DFT results

Q: What does HSE06 on r2SCAN geometries give for a Ga atom (bonded to 5 O; to 4 O without the defect; 3.53 Å from the defect) at interstitial H (charge -1; as H on metal; nearest metals In at 1.8 Å, Zn at 2.2 Å, Zn at 2.9 Å, Zn at 2.9 Å and Ga at 3.1 Å) in amorphous In-Ga-Zn-O (In:Ga:Zn = 1:3:2) (remark: such values missed their lab check; a learned potential made the glass; usually not the lowest form at this charge; includes a lasting rearrangement of the glass; the sign means little, as η is near 1)?
A: The ⁷¹Ga NMR quadrupolar coupling parameter C_Q is -20.9 MHz.

Q: What does HSE06 on r2SCAN geometries give for a Ga atom (bonded to 4 O; 3.93 Å from the defect) at an O vacancy holding one H (charge -1; as H on metal; the missing O was bonded to 1 In, 1 Ga and 1 Zn; nearest metals Ga at 1.8 Å, Zn at 1.9 Å, In at 2.6 Å, Ga at 2.8 Å and Ga at 3.4 Å) in amorphous InGaZnO₄ with a low mass density of 5.53 g cm⁻³ (remark: such values missed their lab check; a learned potential made the glass; metals trap two of the electrons, and in HSE06 such forms are almost never as stable as charge +1)?
A: The ⁷¹Ga NMR quadrupolar coupling parameter C_Q is 18.4 MHz.

Task: estimate the LAK on r2SCAN geometries result for a Ga atom (bonded to 4 O; 3.32 Å from the defect) at interstitial H (charge -1; as H on metal; nearest metals Zn at 1.6 Å, Zn at 1.8 Å, Zn at 2.6 Å, Ga at 2.9 Å and Zn at 3.2 Å) in non-crystalline Ga-Zn oxide of metal composition Ga:Zn = 1:5 (remark: such values missed their lab check; a learned potential made the glass; usually not the lowest form at this charge).
Answer: ⁷¹Ga NMR quadrupolar coupling parameter C_Q -12.8 MHz

Task: estimate the LAK on r2SCAN geometries result for a Ga atom (bonded to 4 O; 3.41 Å from the defect) at interstitial H (charge +1; as a hydroxyl; nearest metals Ga at 2.4 Å, Zn at 2.5 Å, Ga at 2.5 Å, Ga at 2.8 Å and In at 2.9 Å) in amorphous In-Ga-Zn-O (In:Ga:Zn = 2:2:1) (remark: such values missed their lab check; a learned potential made the glass; includes a lasting rearrangement of the glass).
Answer: ⁷¹Ga NMR quadrupolar coupling parameter C_Q -14.4 MHz

Q: What does LAK on r2SCAN geometries give for a Ga atom (bonded to 5 O; 3.75 Å from the defect) at an O vacancy (charge 0; the missing O was bonded to 1 In and 2 Ga; nearest metals In at 1.6 Å, Ga at 1.7 Å, Ga at 2.1 Å, Ga at 3.5 Å and Ga at 3.7 Å) in amorphous In-Ga-Zn-O (In:Ga:Zn = 1:2:1) (remark: such values missed their lab check; a learned potential made the glass)?
A: The ⁷¹Ga NMR quadrupolar coupling parameter C_Q is 15.0 MHz.

Q: What does DFT-r2SCAN give for a Ga atom (neighbours O at 1.80, 1.80, 1.82 and 1.92 Å; nearest metal Zn at 2.91 Å; 2.46 Å from the defect) at interstitial H (charge +1; as a hydroxyl; nearest metals Ga at 2.5 Å, Zn at 2.5 Å, Zn at 2.5 Å, Zn at 2.6 Å and Zn at 2.9 Å) in amorphous In-Ga-Zn-O (In:Ga:Zn = 1:1:4) (remark: such values missed their lab check; a learned potential made the glass)?
A: The ⁷¹Ga NMR quadrupolar coupling parameter C_Q is 12.9 MHz and the EFG asymmetry parameter η is 0.69.

Task: estimate the HSE06 on r2SCAN geometries result for a Ga atom (bonded to 4 O; 3.44 Å from the defect) at an O vacancy (charge 0; the missing O was bonded to 2 Ga and 2 Zn; nearest metals Ga at 1.4 Å, Ga at 1.6 Å, Zn at 2.1 Å, Zn at 2.6 Å and Ga at 3.4 Å) in non-crystalline Ga-Zn oxide of metal composition Ga:Zn = 2:1 (remark: such values missed their lab check; a learned potential made the glass; the sign means little, as η is near 1).
Answer: ⁷¹Ga NMR quadrupolar coupling parameter C_Q -9.0 MHz

Task: estimate the DFT-r2SCAN result for a Ga atom (neighbours O at 1.80, 1.84 and 1.86 Å; H at 1.60 Å; nearest metal In at 2.83 Å; 1.6 Å from the defect) at an O vacancy holding one H (charge +1; as H on metal; the missing O was bonded to 2 Ga and 1 Zn; nearest metals Ga at 1.7 Å, Ga at 1.9 Å, Zn at 2.0 Å, In at 3.2 Å and Zn at 3.4 Å) in amorphous In-Ga-Zn-O (In:Ga:Zn = 1:1:2) (remark: such values missed their lab check; a learned potential made the glass).
Answer: ⁷¹Ga NMR quadrupolar coupling parameter C_Q 13.9 MHz and EFG asymmetry parameter η 0.34

Task: estimate the HSE06 on r2SCAN geometries result for a Ga atom (bonded to 5 O; 2.81 Å from the defect) at an O vacancy holding two H (charge +2; as one H on metal and a hydroxyl; the missing O was bonded to 3 Ga; nearest metals Ga at 1.8 Å, Ga at 1.9 Å, Ga at 2.4 Å, Ga at 3.1 Å and Ga at 3.5 Å) in amorphous Ga2O3 (remark: such values missed their lab check; a learned potential made the glass).
Answer: ⁷¹Ga NMR quadrupolar coupling parameter C_Q 16.9 MHz

Q: What does DFT-r2SCAN give for a Ga atom (bonded to 4 O; 3.95 Å from the defect) at an O vacancy holding one H (charge +1; as H on metal; the missing O was bonded to 3 Ga; nearest metals Ga at 2.0 Å, Ga at 2.4 Å, Ga at 2.5 Å, Ga at 3.1 Å and Zn at 3.5 Å) in non-crystalline Ga-Zn oxide of metal composition Ga:Zn = 5:1 (remark: such values missed their lab check; a learned potential made the glass)?
A: The ⁷¹Ga NMR quadrupolar coupling parameter C_Q is 15.5 MHz and the EFG asymmetry parameter η is 0.76.

Task: estimate the LAK on r2SCAN geometries result for a Ga atom (bonded to 4 O; 2.83 Å from the defect) at interstitial H (charge -1; as H on metal; nearest metals Ga at 1.8 Å, In at 1.8 Å, Zn at 2.5 Å, In at 2.8 Å and Ga at 2.8 Å) in amorphous In-Ga-Zn oxide (In:Ga:Zn = 4:2:3) (remark: such values missed their lab check; a learned potential made the glass; usually not the lowest form at this charge).
Answer: ⁷¹Ga NMR quadrupolar coupling parameter C_Q 14.5 MHz

Q: What does LAK on r2SCAN geometries give for a Ga atom (with a share of the trapped electrons; neighbours O at 1.89, 1.91 and 1.94 Å; nearest metal Zn at 2.70 Å; 1.74 Å from the defect) at an O vacancy (charge 0; the missing O was bonded to 2 In, 1 Ga and 1 Zn; nearest metals Zn at 1.7 Å, Ga at 1.7 Å, In at 2.6 Å, In at 3.0 Å and In at 3.7 Å) in amorphous In-Ga-Zn-O (In:Ga:Zn = 3:2:1) (remark: such values missed their lab check; a learned potential made the glass)?
A: The ⁷¹Ga NMR quadrupolar coupling parameter C_Q is 19.8 MHz and the EFG asymmetry parameter η is 0.46.

Task: estimate the LAK on r2SCAN geometries result for a Ga atom (bonded to 4 O; 2.82 Å from the defect) at interstitial H (charge +1; as a hydroxyl; nearest metals Ga at 2.4 Å, Ga at 2.5 Å, In at 2.7 Å, Ga at 2.8 Å and Ga at 3.0 Å) in non-crystalline In-Ga oxide of metal composition In:Ga = 1:5 (remark: such values missed their lab check; a learned potential made the glass).
Answer: ⁷¹Ga NMR quadrupolar coupling parameter C_Q 19.7 MHz

Task: estimate the DFT-r2SCAN result for a Ga atom (bonded to 4 O at 1.84 to 1.92 Å) in amorphous In-Ga-Zn-O (In:Ga:Zn = 2:3:1) (defect-free, quenched sample 1) (remark: such values missed their lab check; a learned potential made the glass).
Answer: ⁷¹Ga NMR quadrupolar coupling parameter C_Q -11.9 MHz and EFG asymmetry parameter η 0.67